[rev-vdW-DF2] SiMe2(NMe2)2 adsorbed on bare Co(0001), coverage 1.19 per nm², intact: shortest bond from adsorbate N to surface Co = 2.29 Å
[rev-vdW-DF2] HMe-amd adsorbed on Al/Co-terminated CoAl(110), HMe-amd: N,N'-dimethylacetamidine: shortest bond from adsorbate N to surface Co = 2.00 Å, shortest bond from adsorbate N to surface Al = 2.03 Å, shortest bond from adsorbate C to surface Co = 2.04 Å, longest C-N bond length within the adsorbate = 1.49 Å, C-C bond length within the adsorbate = 1.51 Å